Simulation summary

[Ge(C2H4NO2)(OH)3]⁰(aq), trigonal bipyramidal, singlet, ligand bound by 1 O on N and 1 carbonyl O, protonated at amide N; ligand, in any protonation state: acetohydroxamate by B3LYP-D4/C-PCM with no outer waters → bond length from Ge to the ligand's O on N 1.881 Å, bond length from Ge to the ligand's carbonyl O 2.081 Å, shortest bond length from Ge to hydroxide 1.787 Å, longest bond length from Ge to hydroxide 1.809 Å